Relaxed structures from a DFT study of a neutral Se atom on Ge's site in H-covered Ge(110)

They can include metastable forms and reference structures, such as a clean host or a free molecule. Learned potentials proposed many of the starting structures, and made any amorphous part.

A slab (Ge107H24Se), relaxed in r2SCAN+rVV10 with the first 24 atoms held:
132
Lattice="12.0007 0 0 0 11.3144 0 0 0 32.5" pbc="T T F"
H 0 0.889 6
H 4 0.889 6
H 8.001 0.889 6
H 2 3.354 6
H 6 3.354 6
H 10.001 3.354 6
H 0 6.546 6
H 4 6.546 6
H 8.001 6.546 6
H 2 9.011 6
H 6 9.011 6
H 10.001 9.011 6
Ge 0 0 7.257
Ge 4 0 7.257
Ge 8.001 0 7.257
Ge 2 4.243 7.257
Ge 6 4.243 7.257
Ge 10.001 4.243 7.257
Ge 0 5.657 7.257
Ge 4 5.657 7.257
Ge 8.001 5.657 7.257
Ge 2 9.9 7.257
Ge 6 9.9 7.257
Ge 10.001 9.9 7.257
Ge 0 1.415 9.238
Ge 4 1.416 9.237
Ge 8.001 1.415 9.238
Ge 2 2.827 9.237
Ge 6.001 2.827 9.237
Ge 10.001 2.828 9.237
Ge 0 7.073 9.238
Ge 4 7.073 9.236
Ge 8.001 7.073 9.238
Ge 2 8.485 9.237
Ge 6 8.485 9.237
Ge 10.001 8.485 9.238
Ge 0 0 11.231
Ge 4 0 11.229
Ge 8.001 0 11.231
Ge 2 4.243 11.229
Ge 6 4.243 11.229
Ge 10.001 4.244 11.23
Ge 0 5.658 11.232
Ge 4 5.658 11.229
Ge 8.001 5.658 11.232
Ge 2 9.899 11.23
Ge 6.001 9.899 11.23
Ge 10.001 9.9 11.232
Ge -0.001 1.415 13.229
Ge 4 1.414 13.227
Ge 8.001 1.415 13.229
Ge 2 2.829 13.227
Ge 6.001 2.829 13.227
Ge 10.001 2.829 13.228
Ge 0 7.071 13.231
Ge 4 7.07 13.228
Ge 8.001 7.071 13.231
Ge 2 8.486 13.228
Ge 6 8.486 13.229
Ge 10.001 8.486 13.231
Ge 0 0.001 15.229
Ge 8 0.001 15.229
Ge 2.001 4.245 15.224
Ge 5.999 4.245 15.224
Ge 10.001 4.241 15.229
Ge -0.001 5.657 15.232
Ge 4 5.661 15.231
Ge 8.001 5.657 15.232
Ge 1.998 9.899 15.228
Ge 6.003 9.899 15.228
Ge 10.001 9.9 15.232
Ge 4 11.312 15.224
Ge 0.001 1.412 17.232
Ge 4 1.415 17.22
Ge 7.999 1.412 17.232
Ge 2.001 2.83 17.223
Ge 5.999 2.83 17.223
Ge 10.001 2.826 17.229
Ge 0.003 7.071 17.234
Ge 4 7.067 17.235
Ge 7.998 7.071 17.234
Ge 2.003 8.485 17.225
Ge 5.998 8.485 17.225
Ge 10 8.485 17.232
Ge 10.001 4.249 19.222
Ge 2.037 4.282 19.195
Ge 5.963 4.282 19.195
Ge 0.006 5.655 19.237
Ge 7.995 5.655 19.237
Ge 2.004 9.871 19.241
Ge 5.996 9.871 19.241
Ge 10 9.895 19.24
Ge 0.01 11.302 19.227
Ge 4 11.286 19.194
Ge 7.99 11.302 19.227
Ge 4 5.748 19.294
Ge 2.036 2.795 21.136
Ge 5.964 2.795 21.136
Ge 4 1.349 21.207
Ge 8.002 1.411 21.226
Ge 11.999 1.411 21.226
Ge 10.001 2.833 21.213
Ge 0.045 7.106 21.21
Ge 7.955 7.106 21.21
Ge 2.114 8.426 21.215
Ge 5.887 8.426 21.216
Ge 10.001 8.467 21.234
Ge 4 6.845 21.506
Ge 1.865 4.038 23.221
Ge 6.136 4.037 23.221
Ge 10.001 4.266 23.188
Ge 0.027 5.674 23.188
Ge 7.974 5.674 23.189
Ge 2.003 9.887 23.17
Ge 5.997 9.887 23.17
Ge 10 9.918 23.189
Ge 0.012 11.285 23.194
Ge 4 11.278 23.208
Ge 7.988 11.285 23.194
Se 4 5.036 24.121
H 4 0.902 24.434
H 1.664 3.065 24.405
H 6.337 3.064 24.405
H 2.001 9.019 24.446
H 5.999 9.019 24.446
H 0.005 0.855 24.457
H 7.995 0.855 24.457
H 10.001 3.385 24.455
H 0.07 6.5 24.488
H 7.931 6.501 24.489
H 10 9.035 24.455
H 4 4.019 25.237

A slab (Ge107H24Se), relaxed in r2SCAN+rVV10 with the first 24 atoms held:
132
Lattice="12.0007 0 0 0 11.3144 0 0 0 32.5" pbc="T T F"
H 0 0.889 6
H 4 0.889 6
H 8.001 0.889 6
H 2 3.354 6
H 6 3.354 6
H 10.001 3.354 6
H 0 6.546 6
H 4 6.546 6
H 8.001 6.546 6
H 2 9.011 6
H 6 9.011 6
H 10.001 9.011 6
Ge 0 0 7.257
Ge 4 0 7.257
Ge 8.001 0 7.257
Ge 2 4.243 7.257
Ge 6 4.243 7.257
Ge 10.001 4.243 7.257
Ge 0 5.657 7.257
Ge 4 5.657 7.257
Ge 8.001 5.657 7.257
Ge 2 9.9 7.257
Ge 6 9.9 7.257
Ge 10.001 9.9 7.257
Ge -0.001 1.416 9.236
Ge 4 1.416 9.237
Ge 8.001 1.416 9.236
Ge 2 2.827 9.237
Ge 6.001 2.827 9.237
Ge 10.001 2.829 9.237
Ge 0 7.073 9.238
Ge 4 7.073 9.236
Ge 8 7.073 9.238
Ge 2 8.486 9.239
Ge 6 8.486 9.239
Ge 10 8.485 9.238
Ge -0.001 0.003 11.23
Ge 4 0.004 11.232
Ge 8.001 0.003 11.231
Ge 2.001 4.241 11.231
Ge 5.999 4.241 11.231
Ge 10.001 4.242 11.232
Ge 0.002 5.656 11.231
Ge 4 5.658 11.229
Ge 7.998 5.655 11.231
Ge 2 9.904 11.232
Ge 6 9.904 11.232
Ge 10 9.901 11.231
Ge 0 1.413 13.231
Ge 4 1.415 13.233
Ge 8 1.413 13.232
Ge 2 2.831 13.233
Ge 6 2.83 13.233
Ge 10 2.83 13.232
Ge 0.006 7.073 13.226
Ge 4 7.073 13.226
Ge 7.994 7.073 13.226
Ge 2.002 8.491 13.231
Ge 5.998 8.491 13.231
Ge 10 8.478 13.223
Ge 4 0.003 15.235
Ge 2.002 4.244 15.235
Ge 5.998 4.244 15.234
Ge 10 4.257 15.222
Ge 0.004 5.662 15.226
Ge 4 5.662 15.233
Ge 7.996 5.662 15.225
Ge 2.001 9.9 15.237
Ge 5.999 9.9 15.237
Ge 10 9.886 15.221
Ge 8.008 11.307 15.226
Ge 11.993 11.307 15.226
Ge 4 1.419 17.234
Ge 8.019 1.411 17.218
Ge 11.981 1.412 17.218
Ge 1.986 2.816 17.222
Ge 6.014 2.815 17.222
Ge 10 2.848 17.22
Ge -0.001 7.07 17.229
Ge 4 7.073 17.237
Ge 8.001 7.07 17.229
Ge 1.996 8.485 17.242
Ge 6.004 8.485 17.241
Ge 10.001 8.485 17.231
Ge 4.001 5.545 19.136
Ge 4 0.003 19.233
Ge 8.013 0.003 19.224
Ge 11.987 0.004 19.223
Ge 1.975 4.215 19.226
Ge 6.026 4.214 19.226
Ge 10.001 4.253 19.23
Ge 0.002 5.67 19.236
Ge 7.998 5.669 19.235
Ge 1.991 9.914 19.232
Ge 6.008 9.913 19.231
Ge 10 9.888 19.236
Ge 4 1.408 21.232
Ge 8.015 1.406 21.226
Ge 11.987 1.406 21.226
Ge 1.992 2.808 21.224
Ge 6.009 2.808 21.224
Ge 10.001 2.839 21.223
Ge 8.004 7.08 21.239
Ge 11.998 7.082 21.239
Ge 10 8.485 21.24
Ge 1.892 8.586 21.261
Ge 6.107 8.584 21.26
Se 4 6.975 21.354
Ge 4 0.005 23.224
Ge 8.031 0.028 23.235
Ge 11.969 0.029 23.235
Ge 1.936 4.175 23.239
Ge 6.066 4.172 23.241
Ge 10.001 4.265 23.2
Ge 0.001 5.649 23.209
Ge 8 5.648 23.21
Ge 10 9.917 23.212
Ge 1.974 9.97 23.249
Ge 6.026 9.968 23.248
Ge 4.002 5.42 23.405
H 4.002 0.923 24.463
H 8.095 0.953 24.469
H 11.904 0.954 24.469
H 1.814 3.233 24.454
H 6.189 3.229 24.455
H 10.001 3.376 24.458
H 0.009 6.529 24.474
H 7.991 6.528 24.474
H 1.972 9.043 24.481
H 6.028 9.042 24.479
H 10.001 9.026 24.47
H 4.003 6.436 24.561

A slab (Ge107H24Se), relaxed in r2SCAN+rVV10 with the first 24 atoms held:
132
Lattice="12.0007 0 0 0 11.3144 0 0 0 32.5" pbc="T T F"
H 0 0.889 6
H 4 0.889 6
H 8.001 0.889 6
H 2 3.354 6
H 6 3.354 6
H 10.001 3.354 6
H 0 6.546 6
H 4 6.546 6
H 8.001 6.546 6
H 2 9.011 6
H 6 9.011 6
H 10.001 9.011 6
Ge 0 0 7.257
Ge 4 0 7.257
Ge 8.001 0 7.257
Ge 2 4.243 7.257
Ge 6 4.243 7.257
Ge 10.001 4.243 7.257
Ge 0 5.657 7.257
Ge 4 5.657 7.257
Ge 8.001 5.657 7.257
Ge 2 9.9 7.257
Ge 6 9.9 7.257
Ge 10.001 9.9 7.257
Ge 0 1.415 9.238
Ge 4 1.416 9.237
Ge 8.001 1.415 9.238
Ge 2 2.828 9.239
Ge 6.001 2.828 9.239
Ge 10.001 2.827 9.237
Ge 0 7.073 9.237
Ge 4 7.073 9.236
Ge 8.001 7.073 9.237
Ge 2 8.484 9.235
Ge 6.001 8.484 9.235
Ge 10.001 8.485 9.238
Ge 0 0 11.232
Ge 4 0 11.23
Ge 8.001 0 11.232
Ge 1.999 4.243 11.234
Ge 6.001 4.243 11.234
Ge 10.001 4.243 11.23
Ge -0.001 5.658 11.231
Ge 4 5.656 11.228
Ge 8.002 5.658 11.231
Ge 2 9.9 11.226
Ge 6.001 9.9 11.226
Ge 10.001 9.9 11.232
Ge -0.001 1.415 13.23
Ge 4 1.414 13.228
Ge 8.002 1.415 13.23
Ge 2 2.829 13.235
Ge 6.001 2.829 13.235
Ge 10.001 2.83 13.228
Ge 4 7.071 13.223
Ge 8.003 7.07 13.231
Ge 11.998 7.07 13.231
Ge 1.998 8.484 13.222
Ge 6.002 8.484 13.222
Ge 10.001 8.491 13.235
Ge 0.001 0.01 15.234
Ge 4 0.002 15.226
Ge 7.999 0.01 15.234
Ge 1.996 4.238 15.24
Ge 6.005 4.238 15.24
Ge 10.001 4.232 15.234
Ge 4 5.646 15.217
Ge 8.004 5.653 15.229
Ge 11.997 5.653 15.229
Ge 1.996 9.906 15.212
Ge 6.004 9.906 15.212
Ge 10.001 9.906 15.238
Ge 0.006 1.411 17.247
Ge 4 1.414 17.227
Ge 7.994 1.411 17.247
Ge 10.001 2.819 17.239
Ge 4 7.107 17.182
Ge 8.009 7.06 17.23
Ge 11.992 7.06 17.23
Ge 1.983 8.487 17.201
Ge 6.018 8.487 17.201
Ge 10.001 8.488 17.235
Ge 2.01 2.838 17.255
Ge 5.991 2.838 17.255
Ge 4 5.648 19.137
Ge 4 0.019 19.234
Ge 10.001 4.209 19.248
Ge 8.01 5.64 19.224
Ge 11.991 5.64 19.224
Ge 2.01 9.913 19.182
Ge 5.991 9.913 19.182
Ge 10.001 9.883 19.247
Ge 8.006 0.002 19.256
Ge 11.995 0.002 19.256
Ge 1.991 4.233 19.285
Ge 6.01 4.233 19.285
Ge 0.029 1.434 21.243
Ge 4 1.434 21.224
Ge 7.971 1.434 21.243
Se 4 7.019 21.232
Ge 10.001 8.443 21.232
Ge 1.952 8.496 21.17
Ge 6.048 8.496 21.17
Ge 10.001 2.814 21.263
Ge 2.022 2.875 21.325
Ge 5.978 2.876 21.326
Ge 0.004 6.985 21.257
Ge 7.997 6.985 21.256
Ge 10.001 4.281 23.209
Ge 0.078 5.558 23.238
Ge 7.923 5.558 23.238
Ge 2.031 9.87 23.186
Ge 5.969 9.87 23.186
Ge 10.001 9.884 23.19
Ge 0.013 11.252 23.172
Ge 4 11.29 23.177
Ge 7.988 11.252 23.172
Ge 2.093 4.159 23.424
Ge 5.908 4.159 23.424
H 1.534 3.056 24.362
H 6.467 3.056 24.362
H 10.001 3.346 24.436
Ge 4 5.472 24.397
H 8.015 6.55 24.417
H 11.987 6.55 24.417
H 2.033 8.933 24.404
H 5.968 8.933 24.404
H 0.055 0.774 24.463
H 4 0.839 24.45
H 7.946 0.774 24.463
H 10.001 9.002 24.451
H 4.001 4.425 25.593

A slab (Ge107H24Se), relaxed in r2SCAN+rVV10 with the first 24 atoms held:
132
Lattice="12.0007 0 0 0 11.3144 0 0 0 32.5" pbc="T T F"
H 0 0.889 6
H 4 0.889 6
H 8.001 0.889 6
H 2 3.354 6
H 6 3.354 6
H 10.001 3.354 6
H 0 6.546 6
H 4 6.546 6
H 8.001 6.546 6
H 2 9.011 6
H 6 9.011 6
H 10.001 9.011 6
Ge 0 0 7.257
Ge 4 0 7.257
Ge 8.001 0 7.257
Ge 2 4.243 7.257
Ge 6 4.243 7.257
Ge 10.001 4.243 7.257
Ge 0 5.657 7.257
Ge 4 5.657 7.257
Ge 8.001 5.657 7.257
Ge 2 9.9 7.257
Ge 6 9.9 7.257
Ge 10.001 9.9 7.257
Ge -0.001 1.414 9.238
Ge 4 1.414 9.239
Ge 8.001 1.414 9.238
Ge 2 2.825 9.237
Ge 6.001 2.825 9.237
Ge 10.001 2.827 9.238
Ge 0.002 7.075 9.237
Ge 4 7.074 9.23
Ge 7.999 7.075 9.237
Ge 2.001 8.487 9.239
Ge 6 8.487 9.239
Ge 10.001 8.485 9.239
Ge -0.001 0.001 11.235
Ge 4 0 11.236
Ge 8.001 0.001 11.235
Ge 2.002 4.24 11.23
Ge 5.999 4.24 11.23
Ge 10.001 4.252 11.226
Ge 0.005 5.658 11.229
Ge 4 5.657 11.216
Ge 7.996 5.658 11.229
Ge 1.999 9.899 11.237
Ge 6.001 9.899 11.237
Ge 10.001 9.899 11.235
Ge 4 1.415 13.236
Ge 8.008 1.422 13.229
Ge 11.993 1.422 13.229
Ge 1.999 2.829 13.233
Ge 6.001 2.829 13.233
Ge 10.001 2.843 13.224
Ge 0.003 7.067 13.23
Ge 4 7.068 13.216
Ge 7.997 7.067 13.23
Ge 2.001 8.485 13.238
Ge 5.999 8.485 13.238
Ge 10.001 8.476 13.229
Ge 8.016 0.004 15.224
Ge 11.985 0.005 15.224
Ge 1.997 4.244 15.236
Ge 6.003 4.244 15.236
Ge 10 4.239 15.238
Ge 4 5.656 15.211
Ge 8.003 5.658 15.235
Ge 11.998 5.658 15.235
Ge 1.989 9.912 15.229
Ge 6.011 9.912 15.229
Ge 10.001 9.887 15.227
Ge 4 11.311 15.235
Ge 4 7.163 17.111
Ge 4 1.404 17.24
Ge 8.009 1.404 17.239
Ge 11.993 1.404 17.239
Ge 1.995 2.811 17.225
Ge 6.005 2.811 17.225
Ge 10.001 2.831 17.245
Ge 0.003 7.069 17.237
Ge 7.998 7.069 17.237
Ge 1.985 8.508 17.229
Ge 6.015 8.508 17.229
Ge 10.001 8.485 17.24
Ge 4 -0.001 19.246
Ge 10.001 4.245 19.245
Ge 8.006 5.667 19.246
Ge 11.995 5.667 19.246
Ge 10.001 9.894 19.245
Ge -0.001 -0.001 19.251
Ge 8.001 0 19.251
Ge 1.885 4.142 19.254
Ge 6.115 4.142 19.254
Se 4 5.676 19.313
Ge 2.003 9.896 19.25
Ge 5.998 9.896 19.25
Ge 4 1.404 21.247
Ge 10.001 2.83 21.243
Ge 10.001 8.482 21.245
Ge 8.018 1.394 21.264
Ge 11.983 1.394 21.264
Ge 1.988 2.798 21.269
Ge 6.013 2.798 21.269
Ge 0.003 7.07 21.251
Ge 7.998 7.07 21.251
Ge 1.98 8.516 21.276
Ge 6.021 8.516 21.276
Ge 4 7.179 21.454
Ge 1.99 4.247 23.228
Ge 6.011 4.247 23.228
Ge 10.001 4.254 23.221
Ge 8.003 5.64 23.223
Ge 11.998 5.64 23.223
Ge 1.984 9.942 23.249
Ge 6.017 9.942 23.248
Ge 10.001 9.88 23.242
Ge 4 11.303 23.23
Ge 4 5.616 23.314
Ge 8.032 11.302 23.257
Ge 11.97 11.303 23.258
H 4.001 0.905 24.469
H 8.072 0.899 24.5
H 11.93 0.899 24.501
H 1.969 3.341 24.475
H 6.032 3.341 24.475
H 10.001 3.362 24.478
H 0.002 6.536 24.476
H 7.998 6.536 24.476
H 1.999 9.024 24.486
H 6.002 9.024 24.486
H 10.001 8.964 24.482
H 4 6.399 24.642

A slab (Ge107H24Se), relaxed in r2SCAN+rVV10 with the first 24 atoms held:
132
Lattice="12.0007 0 0 0 11.3144 0 0 0 32.5" pbc="T T F"
H 0 0.889 6
H 4 0.889 6
H 8.001 0.889 6
H 2 3.354 6
H 6 3.354 6
H 10.001 3.354 6
H 0 6.546 6
H 4 6.546 6
H 8.001 6.546 6
H 2 9.011 6
H 6 9.011 6
H 10.001 9.011 6
Ge 0 0 7.257
Ge 4 0 7.257
Ge 8.001 0 7.257
Ge 2 4.243 7.257
Ge 6 4.243 7.257
Ge 10.001 4.243 7.257
Ge 0 5.657 7.257
Ge 4 5.657 7.257
Ge 8.001 5.657 7.257
Ge 2 9.9 7.257
Ge 6 9.9 7.257
Ge 10.001 9.9 7.257
Ge -0.001 1.414 9.239
Ge 4 1.415 9.24
Ge 8.001 1.414 9.24
Ge 1.999 2.828 9.24
Ge 6.002 2.828 9.241
Ge 10.001 2.828 9.24
Ge 0.003 7.073 9.236
Ge 4 7.075 9.228
Ge 7.997 7.073 9.236
Ge 2.001 8.487 9.238
Ge 6 8.487 9.238
Ge 10.001 8.478 9.233
Ge 4 0 11.237
Ge 2.001 4.243 11.237
Ge 6 4.243 11.237
Ge 10.001 4.252 11.229
Ge 0.003 5.661 11.231
Ge 4 5.658 11.219
Ge 7.998 5.661 11.231
Ge 1.999 9.901 11.234
Ge 6.002 9.9 11.235
Ge 10.001 9.887 11.227
Ge 8.008 11.308 11.231
Ge 11.993 11.308 11.231
Ge 4.001 1.418 13.235
Ge 8.016 1.411 13.224
Ge 11.985 1.411 13.225
Ge 1.99 2.817 13.227
Ge 6.011 2.818 13.229
Ge 10.001 2.843 13.228
Ge 4 7.075 13.209
Ge 8.004 7.069 13.235
Ge 11.997 7.069 13.235
Ge 1.995 8.484 13.235
Ge 6.005 8.484 13.235
Ge 10.001 8.489 13.238
Ge 4 5.563 15.107
Ge 4.001 0.01 15.239
Ge 8.011 0.011 15.237
Ge 11.991 0.01 15.237
Ge 1.981 4.219 15.232
Ge 6.019 4.219 15.232
Ge 10 4.239 15.244
Ge 0 5.659 15.238
Ge 8 5.659 15.238
Ge 1.994 9.92 15.221
Ge 6.008 9.92 15.221
Ge 10.001 9.895 15.246
Ge 4.001 1.412 17.247
Ge 6 2.826 17.25
Ge 8.009 7.061 17.248
Ge 11.993 7.06 17.248
Ge 10.001 8.484 17.249
Ge 1.881 8.588 17.248
Ge 6.121 8.59 17.248
Ge -0.001 1.409 17.253
Ge 8.002 1.409 17.252
Ge 2.001 2.826 17.25
Ge 10.001 2.829 17.251
Se 4.001 7.062 17.27
Ge 4.001 0.012 19.255
Ge 8.012 0.014 19.269
Ge 11.99 0.014 19.27
Ge 1.981 4.216 19.269
Ge 6.019 4.216 19.269
Ge 10 4.238 19.258
Ge 0.001 5.657 19.257
Ge 8 5.657 19.256
Ge 1.995 9.92 19.275
Ge 6.007 9.921 19.276
Ge 10.001 9.897 19.251
Ge 4 5.557 19.417
Ge 10 8.486 21.249
Ge 4 1.421 21.255
Ge 8.018 1.413 21.281
Ge 11.983 1.412 21.281
Ge 1.988 2.817 21.269
Ge 6.012 2.817 21.27
Ge 10 2.847 21.275
Ge 4 7.076 21.315
Ge 8.003 7.071 21.251
Ge 11.998 7.071 21.251
Ge 1.996 8.484 21.256
Ge 6.005 8.484 21.257
Ge 1.998 4.26 23.235
Ge 6.002 4.261 23.235
Ge 10.001 4.282 23.244
Ge 0.005 5.655 23.233
Ge 7.995 5.655 23.233
Ge 1.998 9.916 23.229
Ge 6.002 9.916 23.229
Ge 10 9.887 23.243
Ge 4 11.297 23.222
Ge 8.012 11.284 23.245
Ge 11.988 11.284 23.245
Ge 4 5.643 23.289
H 4 0.88 24.475
H 8.011 0.857 24.506
H 11.99 0.857 24.506
H 1.977 3.36 24.485
H 6.024 3.36 24.486
H 10.001 3.384 24.496
H 0.018 6.564 24.477
H 7.983 6.564 24.477
H 2.011 9.011 24.476
H 5.988 9.011 24.476
H 10 8.974 24.485
H 4 6.493 24.577

A slab (Ge107H24Se), relaxed in r2SCAN+rVV10 with the first 24 atoms held:
132
Lattice="12.0007 0 0 0 11.3144 0 0 0 32.5" pbc="T T F"
H 0 0.889 6
H 4 0.889 6
H 8.001 0.889 6
H 2 3.354 6
H 6 3.354 6
H 10.001 3.354 6
H 0 6.546 6
H 4 6.546 6
H 8.001 6.546 6
H 2 9.011 6
H 6 9.011 6
H 10.001 9.011 6
Ge 0 0 7.257
Ge 4 0 7.257
Ge 8.001 0 7.257
Ge 2 4.243 7.257
Ge 6 4.243 7.257
Ge 10.001 4.243 7.257
Ge 0 5.657 7.257
Ge 4 5.657 7.257
Ge 8.001 5.657 7.257
Ge 2 9.9 7.257
Ge 6 9.9 7.257
Ge 10.001 9.9 7.257
Ge 4 1.418 9.24
Ge 8.013 1.416 9.234
Ge 11.988 1.416 9.234
Ge 1.992 2.819 9.234
Ge 6.008 2.819 9.234
Ge 10 2.838 9.237
Ge 4 7.081 9.224
Ge 8.005 7.069 9.241
Ge 11.996 7.069 9.241
Ge 1.993 8.484 9.241
Ge 6.007 8.483 9.241
Ge 10.001 8.488 9.243
Ge 4 5.562 11.117
Ge 4 0.008 11.239
Ge 8.012 0.011 11.235
Ge 11.989 0.01 11.235
Ge 1.98 4.218 11.235
Ge 6.02 4.218 11.236
Ge 10.001 4.238 11.244
Ge -0.001 5.658 11.24
Ge 8.001 5.658 11.24
Ge 1.99 9.921 11.22
Ge 6.01 9.921 11.22
Ge 10 9.893 11.246
Ge 4 1.409 13.246
Ge 1.999 2.821 13.25
Ge 6.001 2.821 13.25
Se 4 7.058 13.247
Ge 8.011 7.06 13.249
Ge 11.991 7.06 13.249
Ge 1.877 8.587 13.243
Ge 6.124 8.587 13.242
Ge 8.003 1.405 13.25
Ge 11.998 1.405 13.25
Ge 10.001 2.827 13.25
Ge 10.001 8.482 13.25
Ge 4 0.005 15.254
Ge 8.011 0.005 15.264
Ge 11.99 0.005 15.264
Ge 1.98 4.21 15.269
Ge 6.021 4.211 15.269
Ge 10 4.236 15.257
Ge 0.001 5.654 15.259
Ge 7.999 5.655 15.259
Ge 1.993 9.914 15.273
Ge 6.007 9.914 15.272
Ge 10.001 9.891 15.254
Ge 4 5.544 15.404
Ge 4 1.413 17.259
Ge 8.016 1.404 17.279
Ge 11.984 1.404 17.278
Ge 1.988 2.811 17.271
Ge 6.012 2.812 17.271
Ge 10 2.837 17.271
Ge 4 7.066 17.294
Ge 8.003 7.065 17.262
Ge 11.998 7.065 17.262
Ge 1.997 8.478 17.261
Ge 6.003 8.478 17.261
Ge 10 8.484 17.26
Ge 2.001 4.241 19.26
Ge 5.998 4.241 19.26
Ge 10 4.25 19.267
Ge 0.003 5.659 19.267
Ge 4 5.659 19.293
Ge 7.997 5.659 19.267
Ge 2 9.891 19.263
Ge 6 9.891 19.263
Ge 10 9.876 19.276
Ge 4 11.308 19.255
Ge 8.008 11.299 19.27
Ge 11.992 11.298 19.27
Ge 4 1.411 21.249
Ge 8.001 1.409 21.258
Ge 11.999 1.408 21.259
Ge 1.999 2.823 21.253
Ge 6.001 2.823 21.253
Ge 10 2.824 21.256
Ge 0.005 7.066 21.267
Ge 4 7.067 21.297
Ge 7.995 7.065 21.267
Ge 2.002 8.484 21.268
Ge 5.998 8.484 21.268
Ge 10 8.469 21.272
Ge 2.001 4.242 23.235
Ge 5.999 4.242 23.235
Ge 10 4.249 23.232
Ge 0.003 5.628 23.235
Ge 7.997 5.628 23.235
Ge 1.999 9.921 23.235
Ge 6.001 9.921 23.235
Ge 10 9.911 23.237
Ge 4 11.304 23.228
Ge 8.003 11.301 23.237
Ge 11.997 11.3 23.237
Ge 4 5.628 23.264
H 4 0.894 24.476
H 8.009 0.882 24.491
H 11.992 0.882 24.491
H 1.992 3.335 24.482
H 6.008 3.335 24.482
H 10 3.352 24.484
H 0.003 6.524 24.489
H 4 6.494 24.539
H 7.996 6.524 24.489
H 2.004 9.024 24.488
H 5.995 9.024 24.488
H 10 9.022 24.495

A slab (Ge107H23Se, net moment 1 μB), relaxed in r2SCAN+rVV10 with the first 24 atoms held:
131
Lattice="12.0007 0 0 0 11.3144 0 0 0 32.5" pbc="T T F"
H 0 0.889 6
H 4 0.889 6
H 8.001 0.889 6
H 2 3.354 6
H 6 3.354 6
H 10.001 3.354 6
H 0 6.546 6
H 4 6.546 6
H 8.001 6.546 6
H 2 9.011 6
H 6 9.011 6
H 10.001 9.011 6
Ge 0 0 7.257
Ge 4 0 7.257
Ge 8.001 0 7.257
Ge 2 4.243 7.257
Ge 6 4.243 7.257
Ge 10.001 4.243 7.257
Ge 0 5.657 7.257
Ge 4 5.657 7.257
Ge 8.001 5.657 7.257
Ge 2 9.9 7.257
Ge 6 9.9 7.257
Ge 10.001 9.9 7.257
Ge -0.001 1.415 9.238
Ge 4 1.416 9.237
Ge 8.001 1.415 9.238
Ge 2 2.827 9.237
Ge 6.001 2.827 9.237
Ge 10.001 2.828 9.237
Ge 0 7.073 9.238
Ge 4 7.074 9.234
Ge 8.001 7.073 9.238
Ge 2 8.485 9.237
Ge 6.001 8.485 9.237
Ge 10.001 8.485 9.238
Ge -0.001 0 11.231
Ge 4 0 11.23
Ge 8.001 0 11.231
Ge 2 4.243 11.23
Ge 6 4.243 11.23
Ge 10.001 4.243 11.231
Ge 0 5.658 11.232
Ge 4 5.657 11.225
Ge 8 5.658 11.232
Ge 2 9.901 11.23
Ge 6.001 9.901 11.23
Ge 10.001 9.899 11.233
Ge -0.001 1.414 13.23
Ge 4 1.414 13.228
Ge 8.001 1.414 13.23
Ge 2 2.828 13.229
Ge 6.001 2.828 13.229
Ge 10.001 2.829 13.23
Ge 0.001 7.072 13.231
Ge 4 7.071 13.221
Ge 8 7.072 13.231
Ge 2.001 8.487 13.228
Ge 6 8.487 13.229
Ge 10.001 8.486 13.233
Ge -0.001 0.001 15.232
Ge 8.002 0.001 15.232
Ge 2.001 4.243 15.228
Ge 6 4.243 15.228
Ge 10.001 4.246 15.226
Ge 0 5.659 15.232
Ge 4 5.659 15.22
Ge 8 5.659 15.232
Ge 1.998 9.899 15.229
Ge 6.002 9.899 15.229
Ge 10.001 9.899 15.235
Ge 4 11.312 15.227
Ge 4 1.411 17.225
Ge 8.005 1.417 17.231
Ge 11.996 1.417 17.231
Ge 2 2.827 17.228
Ge 6 2.827 17.228
Ge 10.001 2.837 17.227
Ge -0.001 7.069 17.235
Ge 4 7.073 17.219
Ge 8.001 7.069 17.235
Ge 1.998 8.484 17.228
Ge 6.002 8.484 17.228
Ge 10.001 8.488 17.239
Ge 8.002 0.005 19.233
Ge 11.999 0.005 19.233
Ge 10.001 4.245 19.23
Ge 2.014 4.256 19.215
Ge 5.987 4.256 19.215
Ge 0.003 5.657 19.238
Ge 4 5.686 19.236
Ge 7.998 5.657 19.238
Ge 1.993 9.892 19.227
Ge 6.007 9.892 19.227
Ge 10.001 9.893 19.249
Ge 4 11.291 19.208
Ge 0.002 1.422 21.233
Ge 4 1.37 21.206
Ge 7.998 1.422 21.233
Ge 2.03 2.811 21.187
Ge 5.97 2.812 21.187
Ge 10.001 2.837 21.229
Ge 0.024 7.072 21.235
Ge 7.977 7.072 21.235
Ge 2.029 8.477 21.224
Ge 5.972 8.477 21.224
Ge 10.001 8.463 21.246
Ge 4 7.027 21.282
Ge 10.001 4.266 23.207
Ge 0.049 5.635 23.213
Ge 7.951 5.635 23.212
Ge 2 9.909 23.195
Ge 6.001 9.909 23.194
Ge 10.001 9.917 23.201
Ge 0.003 11.298 23.202
Ge 4 11.291 23.202
Ge 7.997 11.298 23.202
Ge 1.989 4.107 23.252
Ge 6.012 4.108 23.252
Se 4 5.357 23.819
H 4 0.901 24.435
H 1.826 3.141 24.44
H 6.175 3.141 24.44
H 8.005 0.872 24.461
H 11.996 0.872 24.461
H 10.001 3.363 24.458
H 0.066 6.512 24.48
H 7.934 6.512 24.48
H 1.999 9.016 24.45
H 6.001 9.016 24.45
H 10.001 9.037 24.467
